First-principles data

Boltzmann equation in PET-MAD, on a structure that the potential relaxed and DFT didn't gives potassium iodide (space group No. 194) (temperature: 300) a mean width of the phonons, as a share of their frequency, at 300 K by the Boltzmann equation in a learned potential of 4.91 %.

Boltzmann equation in PET-MAD, on a structure that the potential relaxed and DFT didn't predicts that Si₂C₃H₆ (space group No. 227) (temperature: 300) has a mean width of the phonons, as a share of their frequency, at 300 K by the Boltzmann equation in a learned potential of 11.77 %.

Boltzmann equation in PET-MAD, on a structure that the potential relaxed and DFT didn't predicts that Th₂CN₄ (space group No. 64) (temperature: 300) has a mean width of the phonons, as a share of their frequency, at 300 K by the Boltzmann equation in a learned potential of 21.55 %.

Boltzmann equation in PET-MAD, on a structure that the potential relaxed and DFT didn't predicts that CdI (space group No. 194) (temperature: 300) has a mean width of the phonons, as a share of their frequency, at 300 K by the Boltzmann equation in a learned potential of 8.51 %.

Boltzmann equation in PET-MAD, on a structure that the potential relaxed and DFT didn't gives Tl3TaSe4 (space group I-43m) (temperature: 300) a mean width of the phonons, as a share of their frequency, at 300 K by the Boltzmann equation in a learned potential of 12.22 %.

Boltzmann equation in PET-MAD, on a structure that the potential relaxed and DFT didn't predicts that Ba₂Te₇O₁₆ (space group No. 5) (temperature: 300) has a mean width of the phonons, as a share of their frequency, at 300 K by the Boltzmann equation in a learned potential of 11.34 %.

Boltzmann equation in PET-MAD, on a structure that the potential relaxed and DFT didn't predicts that TlSbTeSe (space group No. 160) (temperature: 300) has a mean width of the phonons, as a share of their frequency, at 300 K by the Boltzmann equation in a learned potential of 12.80 %.

Boltzmann equation in PET-MAD, on a structure that the potential relaxed and DFT didn't predicts that NaGeH3 (space group Pnma) (temperature: 300) has a mean width of the phonons, as a share of their frequency, at 300 K by the Boltzmann equation in a learned potential of 20.20 %.